formula	symmetry	system	functional	remark	result	experimental value
ZrPd2Au(100) slab	I4/mmm	slab thickness = 6.0 Å	SCAN+rVV10	-	E_vac − EF 4.4 eV	-
hexagonal CdSe	-	vanadium substituting for Cd, 1/18 substitution	HSE06	doubtful	calculated widest gap in the density of states around EF 1.343 eV	undoped CdSe (P63mc): band gap 1.8 eV (295 K)